Within harmonic transition-state theory on RPBE//rev-vdW-DF2, the reaction (MeCp)* → cyclo[C(CH2)CHCHCHCH]* + H* on Ru(0001) is found to have a decadic logarithm of the forward rate coefficient in s⁻¹ at 200 °C of 10.2, a decadic logarithm of the forward rate coefficient in s⁻¹ at 300 °C of 10.7, a decadic logarithm of the forward rate coefficient in s⁻¹ at 400 °C of 11.0 and a log10 of the reverse rate constant in s⁻¹ at 300 °C, per site at unit coverages of 6.9.